Simulation summary

Within LAK on r²SCAN geometries, an In atom (bonded to 6 O; to 5 O without the defect; 1.72 Å from the defect) at an O vacancy (charge +2; the missing O was bonded to 3 In and 1 Ga; nearest metals In at 1.7 Å, Ga at 2.5 Å, In at 2.5 Å, In at 2.6 Å and Zn at 3.0 Å) in a-InGaZnO4 at a low density of 5.53 g/cm³ (remark: such values missed their lab check, which had only other elements; a learned potential made the glass; includes a lasting rearrangement of the glass) is found to have an indium-115 quadrupolar coupling C_Q of -225 MHz.